{"compound": "SrHfCO", "space_group": "R3m", "system": "-2.4% biaxial strain in the (0001) plane", "method": "r2SCAN+rVV10", "calculated VBM–CBM gap [eV]": 0.93}
{"compound": "ilmenite NaNbO3", "method": "GW (G₀W₀@PBE)", "calculated VBM–CBM gap [eV]": 6.05, "experiment": "NaNbO3 (perovskite, Pbcm): band gap 3.3 eV"}
{"compound": "ZrSiO4", "space_group": "Cmmm, no. 65", "method": "HSE03", "calculated VBM–CBM gap [eV]": 2.74, "experiment": "ZrSiO4 (phase not stated): band gap 6.5 eV"}
{"compound": "Co2PdNiGe4", "space_group": "Pm, no. 6", "system": "+2% uniaxial strain along [010], other dimensions held", "method": "PBEsol", "calculated VBM–CBM gap [eV]": 0.00}
{"compound": "BaAl2ZrO6", "space_group": "I-42m, no. 121", "method": "revPBE", "calculated VBM–CBM gap [eV]": 3.06}
{"compound": "MgAg2SiS4", "space_group": "I-4, no. 82", "system": "+4.5% biaxial strain in the (001) plane", "method": "LAK", "calculated VBM–CBM gap [eV]": 2.49}
{"compound": "NbWS4", "system": "ultrathin sheet, +2% biaxial strain in its plane", "method": "rSCAN", "calculated VBM–CBM gap [eV]": 0.00}
{"compound": "Sn2S3Se", "system": "ultrathin sheet, +6% uniaxial strain along a shortest lattice vector, other dimensions held", "method": "HSE06", "calculated VBM–CBM gap [eV]": 1.85}
{"compound": "SnSe2", "system": "sheet", "method": "PBE", "calculated VBM–CBM gap [eV]": 0.80}
{"compound": "PtPdSi2", "space_group": "Pmc21, no. 26", "system": "+1.2% biaxial strain in the (010) plane", "method": "PBEsol", "calculated VBM–CBM gap [eV]": 0.00}
{"compound": "Ga3NPAs", "space_group": "Cm, no. 8", "system": "-1% biaxial strain in the (001) plane", "method": "PBEsol", "calculated VBM–CBM gap [eV]": 0.00}
{"compound": "Ge13Si3", "space_group": "Cm, no. 8", "system": "-0.5% uniaxial strain along [010]", "method": "HSE06@PBE", "calculated VBM–CBM gap [eV]": 0.74}